| Compound | Space group | Theory | Lowest Γ-point phonon frequency excluding acoustic modes (imaginary reported as negative) [cm⁻¹] | Optical birefringence (extraordinary minus ordinary) |
|---|---|---|---|---|
| LiNbRuGe (lithium niobium ruthenium germanide) | F-43m, #216 | GAM | 211.9 | 0.000 |